First-principles data

AlPtSc [P$\bar{6}$2m] | DFT (r2SCAN) | density of states within about 0.2 eV of the Fermi level 0.663 states/eV per atom
Al$_2$Ga$_2$PAs$_3$ [Fmm2] | PET-OMat-S (machine-learned potential) | formation energy -0.43 eV per atom